compound & symmetry & functional & result \\
\hline
rubidium protactinium plutonium sulfide (Rb2PaPu2S6) & No. 12 & r²SCAN+rVV10 & ΔE_hull 26 meV/atom; cohesive energy (E_coh) 5.06 eV/atom; density ρ 5.32 g/cm³; heat of formation with spin-orbit effects included -1.935 eV/atom \\
cesium potassium uranium fluoride (CsK2UF6) & No. 146 & r²SCAN+U & ΔE_hull 54 meV/atom; density ρ 4.17 g/cm³ \\